DFT results

tetragonal Ca2CoZnN [No. 123] | DFT (r2SCAN) | states at the Fermi level per eV per atom of its element (Ca 3d): 0.43 | states at the Fermi level per eV per atom of its element (Co 3d): 0.66 | states at the Fermi level per eV per atom of its element (Zn 3d): 0.005 | states at the Fermi level per eV per atom of its element (N 2p): 0.15
orthorhombic V12IrSn3 [No. 47] | DFT (r2SCAN) | states at the Fermi level per eV per atom of its element (V 3d): 1.02 | states at the Fermi level per eV per atom of its element (Ir 5d): 0.32 | states at the Fermi level per eV per atom of its element (Sn 5s): 0.014 | states at the Fermi level per eV per atom of its element (Sn 5p): 0.14
Zr3Ti3GeSi2 [P-62m] | DFT (r2SCAN) | states at the Fermi level per eV per atom of its element (Zr 4d): 0.64 | states at the Fermi level per eV per atom of its element (Ti 3d): 0.88 | states at the Fermi level per eV per atom of its element (Ge 4s): 0.013 | states at the Fermi level per eV per atom of its element (Ge 4p): 0.031 | states at the Fermi level per eV per atom of its element (Si 3p): 0.11
MgTiNiPt [F-43m] | DFT (r2SCAN) | states at the Fermi level per eV per atom of its element (Ti 3d): 0.50 | states at the Fermi level per eV per atom of its element (Ni 3d): 0.26 | states at the Fermi level per eV per atom of its element (Pt 5d): 0.16
BaMg2InGe [I4mm] | DFT (r2SCAN) | states at the Fermi level per eV per atom of its element (Ba 5d): 0.35 | states at the Fermi level per eV per atom of its element (In 5s): 0.020 | states at the Fermi level per eV per atom of its element (In 5p): 0.65 | states at the Fermi level per eV per atom of its element (Ge 4s): 0.018 | states at the Fermi level per eV per atom of its element (Ge 4p): 0.18
monoclinic Pd4Cu3Sb2 [No. 12] | DFT (r2SCAN) | states at the Fermi level per eV per atom of its element (Pd 4d): 0.31 | states at the Fermi level per eV per atom of its element (Cu 3d): 0.13 | states at the Fermi level per eV per atom of its element (Sb 5s): 0.098 | states at the Fermi level per eV per atom of its element (Sb 5p): 0.54
orthorhombic MnRu5Al6 [No. 71] | DFT (r2SCAN) | states at the Fermi level per eV per atom of its element (Mn 3d): 0.26 | states at the Fermi level per eV per atom of its element (Ru 4d): 0.40 | states at the Fermi level per eV per atom of its element (Al 3p): 0.13
monoclinic CaMgAu4 [No. 12] | DFT (r2SCAN) | states at the Fermi level per eV per atom of its element (Ca 3d): 0.36 | states at the Fermi level per eV per atom of its element (Au 5d): 0.043
tetragonal TaNbNiRh [No. 99] | DFT (r2SCAN) | states at the Fermi level per eV per atom of its element (Ta 5d): 0.40 | states at the Fermi level per eV per atom of its element (Nb 4d): 0.49 | states at the Fermi level per eV per atom of its element (Ni 3d): 0.34 | states at the Fermi level per eV per atom of its element (Rh 4d): 0.47
orthorhombic Sc5Sb3 [No. 62] | DFT (r2SCAN) | states at the Fermi level per eV per atom of its element (Sc 3d): 0.85 | states at the Fermi level per eV per atom of its element (Sb 5s): 0.004 | states at the Fermi level per eV per atom of its element (Sb 5p): 0.057
Mn3Rh4Al [Pmmm] | DFT (r2SCAN) | states at the Fermi level per eV per atom of its element (Mn 3d): 0.39 | states at the Fermi level per eV per atom of its element (Rh 4d): 0.49 | states at the Fermi level per eV per atom of its element (Al 3p): 0.15
tetragonal Y5PS4 [No. 87] | DFT (r2SCAN) | states at the Fermi level per eV per atom of its element (Y 4d): 0.71 | states at the Fermi level per eV per atom of its element (P 3p): 0.093 | states at the Fermi level per eV per atom of its element (S 3p): 0.077
monoclinic FeZr4S8 [No. 12] | DFT (r2SCAN) | states at the Fermi level per eV per atom of its element (Fe 3d): 0.70 | states at the Fermi level per eV per atom of its element (Zr 4d): 0.69 | states at the Fermi level per eV per atom of its element (S 3p): 0.089
Ca3NiCu2 [Pnma] | DFT (r2SCAN) | states at the Fermi level per eV per atom of its element (Ca 3d): 0.41 | states at the Fermi level per eV per atom of its element (Ni 3d): 0.49 | states at the Fermi level per eV per atom of its element (Cu 3d): 0.072
tetragonal Nb5Mo4 [No. 139] | DFT (r2SCAN) | states at the Fermi level per eV per atom of its element (Nb 4d): 0.58 | states at the Fermi level per eV per atom of its element (Mo 4d): 0.41
tetragonal YCuZnGa2 [No. 119] | DFT (r2SCAN) | states at the Fermi level per eV per atom of its element (Y 4d): 0.65 | states at the Fermi level per eV per atom of its element (Cu 3d): 0.10 | states at the Fermi level per eV per atom of its element (Zn 3d): 0.013 | states at the Fermi level per eV per atom of its element (Ga 4s): 0.036 | states at the Fermi level per eV per atom of its element (Ga 4p): 0.29
rhombohedral Tl3Ce3InS8 [No. 166] | r2SCAN+rVV10 | states at the Fermi level per eV per atom of its element (S 3p): 0.006
monoclinic Y8Ni2Ru [No. 12] | DFT (r2SCAN) | states at the Fermi level per eV per atom of its element (Y 4d): 0.89 | states at the Fermi level per eV per atom of its element (Ni 3d): 0.48 | states at the Fermi level per eV per atom of its element (Ru 4d): 0.29
orthorhombic La7Ga3N2 [No. 65] | DFT (r2SCAN) | states at the Fermi level per eV per atom of its element (La 5d): 0.77 | states at the Fermi level per eV per atom of its element (La 4f): 0.091 | states at the Fermi level per eV per atom of its element (Ga 4s): 0.024 | states at the Fermi level per eV per atom of its element (Ga 4p): 0.56 | states at the Fermi level per eV per atom of its element (N 2p): 0.046
orthorhombic Sr3Mg6In5 [No. 71] | DFT (r2SCAN) | states at the Fermi level per eV per atom of its element (Sr 4d): 0.60 | states at the Fermi level per eV per atom of its element (In 5s): 0.047 | states at the Fermi level per eV per atom of its element (In 5p): 0.78
orthorhombic Ni5Zn3 [No. 65] | DFT (r2SCAN) | states at the Fermi level per eV per atom of its element (Ni 3d): 0.84 | states at the Fermi level per eV per atom of its element (Zn 3d): 0.018
cubic MgNiRuSi [No. 216] | DFT (r2SCAN) | states at the Fermi level per eV per atom of its element (Ni 3d): 0.54 | states at the Fermi level per eV per atom of its element (Ru 4d): 0.68 | states at the Fermi level per eV per atom of its element (Si 3p): 0.24
hexagonal Sc10RuZn3 [No. 194] | DFT (r2SCAN) | states at the Fermi level per eV per atom of its element (Sc 3d): 0.76 | states at the Fermi level per eV per atom of its element (Ru 4d): 0.16 | states at the Fermi level per eV per atom of its element (Zn 3d): 0.013
orthorhombic Sc3CuSe [No. 63] | DFT (r2SCAN) | states at the Fermi level per eV per atom of its element (Sc 3d): 0.77 | states at the Fermi level per eV per atom of its element (Cu 3d): 0.072 | states at the Fermi level per eV per atom of its element (Se 4p): 0.035